DFT results

| Crystal | Space group | Case | Theory | Remark | Result |
|---|---|---|---|---|---|
| Zn6TiMg | #123 | Ca atom occupying a Mg lattice site, substituted fraction x = 1/4 | r²SCAN | - | cell parameter a 3.961 Å; c-axis length 7.925 Å; mean distance between the dopant and its 12 nearest neighbours 2.903 Å; relative change in mean atomic volume 2.749 % |
| In2NiY | #63 | (001) surface plane, d_slab = 3.6 Å | r²SCAN | - | DOS within ~0.2 eV of EF 1.083 states/eV per atom |
| MnV2Ti2 | #139 | - | optPBE-vdW | - | DOS within ~0.2 eV of EF 1.188 states/eV per atom |
| Nb3TiC3 | #160 | neutral C vacancy (site 2 of 3), 28 atoms per supercell | r²SCAN | - | average outward breathing displacement of the defect's nearest neighbours 0.052 Å; maximum change in position of a host atom 0.075 Å |
| tetragonal triuranium silicide | - | (101) surface plane, d_slab = 7.3 Å | PBEsol+SOC | - | work function Φ 3.52 eV |
| Zn2HgSSe2 | #44 | As atom occupying a Se lattice site (next to 4 Zn), substituted fraction x = 1/10 | HSE06 | - | computed widest gap in the density of states around EF 1.220 eV; computed energy of the lowest unoccupied state relative to the highest occupied state 0.000 eV |
| BiCoLa3 | #140 | - | TASK | - | DOS within ~0.2 eV of EF 0.508 states/eV per atom |
| ScV2AlO6 | R3 | Si substituting for Al, 1 in 4 | r²SCAN | doubtful: the average over energy may be far from the value at the Fermi level itself, and can even change the other way | DOS within ~0.4 eV of EF 0.237 states/eV per atom |